DFT results

Compound, System, Theory, Remark, Ionization potential [eV]
ordered Sb₂S₀.₅Se₀.₅Te₂, "two-dimensional crystal, uniaxial strain ε_xx = +1%, x ∥ shortest lattice vector", revTPSS, doubtful, 5.02